Computed values

Compound & System & Theory & Result \\
\hline
Y-doped polar orthorhombic ZrO₂ (Pca2₁) with Y on 6.25% of cation sites, compensating vacancies on 1.56% of O sites, and the dopants filling adjacent cation planes normal to b in turn & Zr₃₀Y₂O₆₃ supercell, zero stress & r2SCAN+rVV10 & cell volume normalised by the number of cation sites 34.25 Å^3; mean polar displacement of the anions from their fluorite sites 0.270 Å \\
calcium- and silicon-codoped wurtzite AlN, with 8.33% and 8.33% of cation sites occupied, respectively & zero pressure, one Al₄₀Ca₄Si₄N₄₈ SQS & r2SCAN+rVV10 & cell volume normalised by the number of cation sites 21.50 Å^3; lattice parameter ratio c/a 1.603; mean wurtzite internal parameter u 0.3816 \\
wurtzite-type AlN with scandium substituted on 25% of the cation sites & stress-free, one Al₃₆Sc₁₂N₄₈ SQS, homogeneous ferroelectric reversal along the path through the layered-hexagonal nonpolar reference & r2SCAN+rVV10 & saddle-point volume per cation site 21.38 Å^3; c/a (TS) 1.293; computed energy band gap (at the transition state) 2.30 eV \\
t-Hf₀.₅Zr₀.₅O₂ (space group P42/nmc) with uncompensated vacancies on 3.12% of the O sublattice & in-plane lattice fixed to the polar phase's (111) plane at 0% biaxial strain, most stable orientation of this phase, one Hf₁₆Zr₁₆O₆₂ special quasirandom structure & r2SCAN+rVV10 & cell volume normalised by the number of cation sites 33.15 Å^3; average biaxial film stress σ_f (compressive negative) 0.0 GPa \\